Q: What does r2SCAN+rVV10 give for the reaction PH2(tBu) → PH(tBu)* + H* (opening one of the surface's Si-Si bonds; PH2(tBu) = (tert-butyl)phosphine) on Si(110), with one H on each top Si atom (1.25 nm² cell)?
A: The bond distance of the new P-Si bond in the final state is 2.27 Å and the bond distance of the new H-Si bond in the final state is 1.49 Å.